Calculations on La2Ir (space group P-3m1) with SOGGA yield an in-plane ρλ product of 21.09 10⁻¹⁶ Ω m² and a ρλ product along [001] of 20.98 10⁻¹⁶ Ω m².